acetylacetone (enol) adsorbed on chlorinated monoclinic HfO2(-111), with 2.3 terminal Cl and 6.9 bridging Cl per nm², 0.76 intact molecules per nm² / RPBE-D3//r²SCAN+rVV10 (remark: not checked against measurements) / adsorption energy, negative when adsorption is favourable -0.49 eV
a-Si3N4 slab terminated by NH2 (4.3 nm⁻²) and NH (4.3 nm⁻²), reaction Mo(CO)6 → Mo(CO)5* + CO at a full inhibitor layer of benzotriazole (bound by benzotriazole + NH2* → C6H4N3* + NH3; 3.4 per nm²), lateral cell area: 1.16 nm² / ωB97M-V//r²SCAN+rVV10 (remark: not checked against measurements; a higher saddle may lie on the way; from a constrained structure, not a true saddle; its edge-sharing tetrahedra may be unusually reactive; one patch of a glass that a learned potential made; the constraint may raise the top; the slab has a lower form) / energy of the transition state with respect to the separated reactants 2.39 eV / surface reaction barrier starting from the adsorbed state 3.10 eV / ΔETS, inhibited minus uninhibited surface, each at its best site 1.83 eV
gas-phase reaction Al(NEtMe)3 → AlH(NEtMe)2 + MeN=CHMe / ωB97M(2)//PBE0-D3(BJ) (remark: not checked against measurements) / one-step enthalpy of the transition state relative to the reactants at 298 K 160.2 kJ mol⁻¹
amorphous SiO2 with an areal OH density of 4.1 groups/nm², reaction O-H* + O-ZrCl3* → (O)2ZrCl2* + HCl (later ligand exchange; following O-H* + ZrCl4 → O-ZrCl3* + HCl; the grafted Zr is bonded to one O and one OH of the surface), 1.45 nm² slab cell / ωB97M-V//r²SCAN+rVV10 (remark: not checked against measurements; one patch of a glass that a learned potential made) / energy change of reaction, final state = separated products 0.84 eV / energy of reaction to the adsorbed products (desorption not included) 0.55 eV / E_des (product) 0.29 eV
Nb [Im-3m], suspended (111)-oriented film, 2.97 nm in thickness,, thickness 31 ML, temperature 300 K, current direction [10-1] / r²SCAN (remark: not checked against measurements; a slightly lower magnetic state may exist) / Sharvin conductance per unit width 28.0 G₀/nm / specific ballistic conductance Gb/A 0.730 ×10¹⁵ S/m² / per-area ballistic conductance ratio (G/A)/(G/A)_bulk 0.395 / σ/σ_bulk (same constant τ) 0.177
F/Ru(0001) with 7.9 F atoms nm⁻² adsorbed on the originally clean surface, lateral cell area of 0.76 nm² / r²SCAN+rVV10 / number of cleaved back bonds in the supercell 0.0
W on the Si site at the (110) twin boundary in MnP-type NiSi, solute coverage of one atom per 0.68 nm² / RPBE (remark: not checked against measurements; the fracture surfaces are metastable) / Rice-Wang ΔW_sep per solute, most favorable free-surface site on either side of the fracture (< 0 embrittling) -0.09 eV
(0001) face of SiC (4H polytype) bearing one OH per uppermost Si atom, Si atom (in C3H9Si; bonded to 3 C, and to O of the surface) of the adsorbed product of the step O-H* + SiMe3(NMe2) → O-SiMe3* + HNMe2, coverage = 1.02/nm2 / r²SCAN ΔSCF on r²SCAN+rVV10 geometries (remark: not checked against measurements; an idealized termination; the product may have lower forms) / Si 2p3/2 binding energy minus that of Si coordinated by one N and 3 C in gas-phase N-(trimethylsilyl)dimethylamine -0.10 eV / initial-state part of the Si 2p3/2 shift (relative to Si bonded to N and 3 C in gaseous SiMe3(NMe2)) 0.89 eV / final-state (screening) part of the Si 2p3/2 shift (relative to Si bonded to N and 3 C in gaseous SiMe3(NMe2)) -0.99 eV
gas-phase ion-pair formation e⁻ + Si(OH)2(OMe)2 → Si(OH)(OMe)2⁺ + OH⁻ + e⁻ / r²SCAN-D4//ωB97X-D3(BJ) (remark: not checked against measurements) / thermodynamic threshold (T = 0 K) 10.41 eV
the aqueous cleavage of the Si-Si bond of SiH2(OH)-Si(GeH3)3 (a cluster model of SiGe) by F⁻, 3 further explicit waters, etchant at 1 mol/L, associative path / r²SCAN-D4/SMD//B3LYP-D4 (remark: this method missed its lab check) / relative Gibbs energy of the pre-reactive complex (25 °C, separated reactants as zero) 22.3 kJ mol⁻¹ / first transition-state free energy referenced to the reactants at infinite separation (silicon–fluorine bond formation, 25 °C) 37.9 kJ mol⁻¹ / Gibbs free energy of the first intermediate (adduct) relative to the separated reactants at 25 °C 31.9 kJ mol⁻¹ / relative free energy of the bond-cleaved second intermediate bearing a new group on its center (25 °C, sum of isolated reactants set to zero) 18.4 kJ mol⁻¹ / Gibbs free energy of TS3 (H transfer) relative to the separated reactants at 25 °C 16.4 kJ mol⁻¹ / free energy of the product complex with respect to the isolated reactants at 25 °C -48.4 kJ mol⁻¹
gas-phase reaction SnCl(NH2)3 → SnCl(NH2)2 + NH2 / a collision-limit estimate on ωB97M(2)//PBE0-D3(BJ) (remark: not checked against measurements) / log10 k∞ (s⁻¹), upper bound, 200 °C -15.5 / log10 k∞ (s⁻¹), upper bound, 300 °C -9.6 / log10 k∞ (s⁻¹), upper bound, 400 °C -5.4
Ta⁻ + H dissociation channel of gas-phase TaH⁻ / ωB97M-V//ωB97X-D3(BJ) (remark: not checked against measurements; includes a large, rough spin-orbit shift; an atom's spin-orbit lowering may be too small) / fragmentation energy at 0 K 3.25 eV
the gas-phase ion-pair formation e⁻ + IrH2F → IrHF⁺ + H⁻ + e⁻ / B2GP-PLYP-D3(BJ)//ωB97X-D3(BJ) (remark: not checked against measurements) / thermodynamic threshold (T = 0 K) 12.02 eV
thermal ALD of Al3Ta on Al-terminated Al3Ta(110) from Ta(CH3)3Cl2, then AlCl3, then H2, doses: 10 Pa for 2 s then 100 Pa for 10 s then 100 Pa for 10 s, with 5 s purges / a mean-field microkinetic model on r²SCAN+rVV10//rev-vdW-DF2 (worse than guessing on published processes) (remark: this model missed its lab check; growth from the precursor alone may be false; the model has no sink for the precursor's carbon, so any that stays limits growth; saturation is unsure, as dense layers rebuild the surface; self-limited growth, off the film's composition) / net growth per cycle (GPC) of Al at 400 °C 0.00 atoms/nm² / net growth per cycle (GPC) of Ta at 400 °C 0.59 atoms/nm²
reaction Al(C2H5)(Cp)* → Al(Cp)* + C2H5* on Al-terminated θ-CuAl2(001) / harmonic transition-state theory on optB88-vdW//rev-vdW-DF2 (remark: the same calculation in rev-vdW-DF2 missed its lab check on barriers; a bond is so stretched that an adsorbate may be little more than its pieces; the path may not begin at the reactant's pose) / log10 k_fwd (s⁻¹) at 200 °C 7.7 / log10 k_fwd (s⁻¹) at 300 °C 8.4 / log10 k_fwd (s⁻¹) at 400 °C 8.9
zinc-blende AlP [F-43m], substitutional Ta on the Al site, neutral charge state, spin moment 2 μB, defect density 1×10²⁰ cm⁻³ / HSE06 (partly with r²SCAN force constants) + T-matrix and Boltzmann transport (remark: the same calculation in r2SCAN missed its lab check; leaves out scattering by the defect's spin or reorientation) / mean phonon scattering rate at 1 THz due solely to defect-induced IFC changes 0.069 ns⁻¹ / mean phonon scattering rate at 1.5 THz due solely to defect-induced IFC changes 0.39 ns⁻¹ / mean phonon scattering rate at 2 THz due solely to defect-induced IFC changes 1.4 ns⁻¹ / mean phonon scattering rate at 3 THz due solely to defect-induced IFC changes 16 ns⁻¹ / mean phonon scattering rate at 4 THz due solely to defect-induced IFC changes 65 ns⁻¹ / mean phonon scattering rate at 6 THz due solely to defect-induced IFC changes 37 ns⁻¹
gas-phase dissociation SnCl3(NMe2)⁺ → SnCl3⁺ + NMe2 / ωB97M-V//ωB97X-D3(BJ) (remark: not checked against measurements) / fragmentation energy at 0 K 2.87 eV
one aluminum atom incorporated on the silicon sublattice of TiSi at 0.7 Å below the Si/Ti-terminated (210) face, axes b < c < a / r²SCAN+rVV10 on rescaled rev-vdW-DF2 geometries (remark: the same calculation in rev-vdW-DF2 missed its lab check on pure metals) / E_sub (Al replacing Si, solid Al and Si as references) 1.09 eV / E_segr from a like site at 5.0 Å depth to this site (negative if exothermic) 0.13 eV
reaction CNH2* → CNH* + H* on β-Mo2N(001) / non-spin-polarized r²SCAN+rVV10//rev-vdW-DF2 (remark: the same calculation in rev-vdW-DF2 missed its lab check; these minima needn't be the lowest) / Ea,fwd (from the adjacent pre-TS minimum) 1.360 eV / reverse Ea from the product-side minimum next to the TS 1.165 eV
bare cubic TaN(100), distorted, reaction HfI4 → HfI3* + I*, lateral cell area: 1.54 nm² / r²SCAN+rVV10 (remark: this method missed its lab check on barriers; a structure isn't fully relaxed; its electronic state is in doubt; the ideal slab's distortion is peculiar to this cell) / energy of the transition state with respect to the separated reactants -3.85 eV
TiSi2 [Cmcm], substitutional P on the Si site, Si (4c), 1NN: Si, 2.51 Å / r²SCAN / defect relaxation volume (216-site supercell) 0.0 Å³ / shortest defect–Si distance 2.53 angstrom / net atomic charge of the P defect atom from Bader analysis -1.12 e
free pair of neutral germanium and niobium atoms, zero of energy at infinitely separated atoms, lowest electronic state obtained / scalar-relativistic MP2 (remark: not checked against measurements) / interaction potential at an internuclear distance of 1.5 Å 15.08 eV / interaction potential at an internuclear distance of 1.6 Å 8.792 eV / interaction potential at an internuclear distance of 1.8 Å 1.550 eV / interaction potential at an internuclear distance of 2 Å -1.820 eV / interaction potential at an internuclear distance of 2.2 Å -2.149 eV
amorphous InGaZnO4 surface with OH at an areal density of 6.9 nm⁻², N atom (bonded to 2 C and Zr; accepting an H bond from O; one of 3 alike) of intact adsorbed Zr(NMe2)4, coverage = 0.86/nm2 / r²SCAN on r²SCAN+rVV10 geometries (remark: one small patch, and a learned potential made the glass; the surface is metastable, as it has a lower form; at best metastable, as a reacted form is lower) / ground-state QTAIM charge of N -1.29 e / Q_Bader of N (final state, incl. core-hole charge) -1.21 e / core-hole-induced increase in the adsorbate's Bader electron count (overestimates CT) 0.16 / range of initial-state N 1s core-level shifts among like atoms (max − min) 0.46 eV
(0001) LaF3, ligand transfer F* + Sn(acac)2 → acac* + SnF(acac), which hands acac to a top La atom (originally bonded to 9 F), lateral cell area of 1.33 nm² / HSE06-D3(BJ)//r²SCAN+rVV10 (remark: r2SCAN+rVV10 missed its lab check on barriers; a higher saddle may lie on the way; a lower path may exist; the ligand ends on another atom; the saddle covers only a later part of the step) / overall activation barrier including product desorption (maximum energy increase from any state to a subsequent one) 1.24 eV